compound & system & method & remark & result \\
\hline
first transition state in the aqueous cleavage of the Si-Si bond of Si(GeH3)(SiH3)(OH)-SiH3 (a cluster model of SiGe) by HF & 3 further explicit waters, etchant at 1 mol/L, associative path; at this point: Si-F forms and 2 H transfers & ωB97M-V/SMD//B3LYP-D4 & - & Si-Si WBO (bond to leaving group) 0.94; central Si atomic charge (IAO) 0.76 e; net atomic charge of the leaving Si from IAO population analysis 0.35 e; Wiberg bond index of the forming Si–F bond 0.31 \\
transition state in the aqueous cleavage of the Si-Si bond of Si(SiH3)2(OH)-SiH3 (a cluster model of silicon) by HCl & 3 further explicit waters, etchant at 1 mol/L, its parts already together, direct path with no adduct; at this point: Si-Cl forms, Si-Si breaks and 2 H transfers & ωB97M-V/SMD//B3LYP-D4 & - & Si-Si WBO (bond to leaving group) 0.10; central Si atomic charge (IAO) 0.80 e; net atomic charge of the leaving Si from IAO population analysis -0.24 e; Wiberg bond index of the forming Si–Cl bond 0.81 \\
third intermediate in the aqueous cleavage of the Si-Si bond of Si(NH2)3-SiH3 (a cluster model of silicon-rich nitride) by HF & 3 further explicit waters, etchant at 1 mol/L, associative path; at this point: adduct & ωB97M-V/SMD//B3LYP-D4 & - & Si-Si WBO (bond to leaving group) 0.87; central Si atomic charge (IAO) 1.40 e; net atomic charge of the leaving Si from IAO population analysis 0.27 e; Wiberg bond index (WBI) for the new Si-O bond 0.74 \\
first transition state in the aqueous cleavage of the Si-Si bond of Si(OSiH3)3-SiH3 (a cluster model of silicon under its native oxide) by OH⁻ & 3 further explicit waters, etchant at 1 mol/L, associative path; at this point: Si-O forms and H transfer & ωB97M-V/SMD//B3LYP-D4 & - & Si-Si WBO (bond to leaving group) 0.91; central Si atomic charge (IAO) 1.51 e; net atomic charge of the leaving Si from IAO population analysis 0.35 e; Wiberg bond index of the forming Si–O bond 0.06 \\
first transition state in the aqueous oxidation of the Si-Si bond of SiH2-SiH2 in the ring SiH2(SiH2)3 (a cluster model of amorphous silicon) by HO2⁻ & 3 further explicit waters, etchant at 1 mol/L, multistep oxidation; at this point: Si-O forms & ωB97M-V/SMD//B3LYP-D4 & - & Si-Si WBO (bond to leaving group) 0.96; central Si atomic charge (IAO) 0.19 e; net atomic charge of the leaving Si from IAO population analysis 0.33 e \\
first intermediate in the aqueous cleavage of the Si-Si bond of SiF-Si at a corner of a ten-atom cage cut from silicon and capped with H, as on a (111) face (a cluster model of silicon) by F⁻ & 3 further explicit waters, etchant at 1 mol/L, associative path; at this point: adduct & ωB97M-V/SMD//B3LYP-D4 & - & Si-Si WBO (bond to leaving group) 0.92; central Si atomic charge (IAO) 0.83 e; net atomic charge of the leaving Si from IAO population analysis 0.16 e \\
intermediate in the aqueous cleavage of the Si-Si bond of SiH3-SiH3 (a cluster model of silicon) by H2F3⁻ & 3 further explicit waters, etchant at 1 mol/L, associative path; at this point: adduct & ωB97M-V/SMD//B3LYP-D4 & - & Si-Si WBO (bond to leaving group) 0.86; central Si atomic charge (IAO) 0.63 e; net atomic charge of the leaving Si from IAO population analysis 0.22 e; Wiberg bond index (WBI) for the new Si-F bond 0.27 \\
third transition state in the aqueous oxidation of the Si-Si bond of SiH2(OH)-SiH3 (a cluster model of silicon) by H2O2 & 3 further explicit waters, etchant at 1 mol/L, multistep oxidation; at this point: Si-O forms, Si-Si breaks, O-O breaks and H transfer & ωB97M-V/SMD//B3LYP-D4 & - & Si-Si WBO (bond to leaving group) 0.71; central Si atomic charge (IAO) 0.99 e; net atomic charge of the leaving Si from IAO population analysis 0.32 e \\
first transition state in the aqueous cleavage of the Si-Si bond of SiH-Si at a corner of a ten-atom cage cut from silicon and capped with H, as on a (111) face (a cluster model of silicon) by HF2⁻ & 3 further explicit waters, etchant at 1 mol/L, associative path; at this point: Si-F forms and 2 H transfers & ωB97M-V/SMD//B3LYP-D4 & - & Si-Si WBO (bond to leaving group) 0.98; central Si atomic charge (IAO) 0.26 e; net atomic charge of the leaving Si from IAO population analysis 0.23 e; Wiberg bond index of the forming Si–F bond 0.16 \\
first transition state in the aqueous cleavage of the Si-Si bond of Si(SiH3)2F-SiH3 (a cluster model of silicon) by water & 3 further explicit waters, in pure water, associative path; at this point: Si-O forms and 2 H transfers & ωB97M-V/SMD//B3LYP-D4 & - & Si-Si WBO (bond to leaving group) 0.95; central Si atomic charge (IAO) 0.59 e; net atomic charge of the leaving Si from IAO population analysis 0.36 e; Wiberg bond index of the forming Si–O bond 0.45 \\
first transition state in the aqueous cleavage of the Si-Si bond of SiF-Si under the dimer of a nine-atom cage cut from Si(100) and capped with H (a cluster model of silicon) by water & 3 further explicit waters, in pure water, direct path with no adduct; at this point: Si-O forms, Si-Si breaks and 2 H transfers & ωB97M-V/SMD//B3LYP-D4 & a structure keeps a stray imaginary mode; the vibrations don't confirm a saddle & Si-Si WBO (bond to leaving group) 0.11; central Si atomic charge (IAO) 1.07 e; net atomic charge of the leaving Si from IAO population analysis -0.32 e; Wiberg bond index of the forming Si–O bond 0.69 \\
intermediate in the aqueous oxidation of the Si-Si bond of Si(SiH3)(OH)2-SiH3 (a cluster model of silicon) by H2O2 with HCl & 3 further explicit waters, etchant at 1 mol/L, its parts already together, multistep oxidation; at this point: adduct & ωB97M-V/SMD//B3LYP-D4 & - & Si-Si WBO (bond to leaving group) 0.92; central Si atomic charge (IAO) 1.04 e; net atomic charge of the leaving Si from IAO population analysis 0.33 e \\
first transition state in the aqueous cleavage of the Si-Si bond of SiF3-Si(SiH3)3 (a cluster model of silicon) by water & 3 further explicit waters, in pure water, associative path; at this point: Si-O forms and H transfer & ωB97M-V/SMD//B3LYP-D4 & - & Si-Si WBO (bond to leaving group) 0.88; central Si atomic charge (IAO) 1.71 e; net atomic charge of the leaving Si from IAO population analysis -0.28 e; Wiberg bond index of the forming Si–O bond 0.25 \\
first transition state in the aqueous cleavage of the Si-Si bond of Si(OH)3-SiH3 (a cluster model of silicon) by water (helped by ethylenediamine) & 3 further explicit waters, etchant at 1 mol/L, associative path; at this point: Si-O forms and 2 H transfers & ωB97M-V/SMD//B3LYP-D4 & - & Si-Si WBO (bond to leaving group) 0.87; central Si atomic charge (IAO) 1.51 e; net atomic charge of the leaving Si from IAO population analysis 0.26 e; Wiberg bond index of the forming Si–O bond 0.36 \\
first transition state in the aqueous cleavage of the Si-Si bond of SiF2-Si on an edge of a ten-atom cage cut from silicon and capped with H, as on a (100) face (a cluster model of silicon) by water & 3 further explicit waters, in pure water, associative path; at this point: Si-O forms and H transfer & ωB97M-V/SMD//B3LYP-D4 & - & Si-Si WBO (bond to leaving group) 0.90; central Si atomic charge (IAO) 1.23 e; net atomic charge of the leaving Si from IAO population analysis -0.03 e; Wiberg bond index of the forming Si–O bond 0.47 \\
second transition state in the aqueous oxidation of the Si-Si bond of SiHF-Si on an edge of a ten-atom cage cut from silicon and capped with H, as on a (100) face (a cluster model of silicon) by H2O2 & 3 further explicit waters, etchant at 1 mol/L, multistep oxidation; at this point: Si-O forms, Si-Si breaks, O-O breaks and 2 H transfers & ωB97M-V/SMD//B3LYP-D4 & - & Si-Si WBO (bond to leaving group) 0.69; central Si atomic charge (IAO) 0.94 e; net atomic charge of the leaving Si from IAO population analysis 0.02 e \\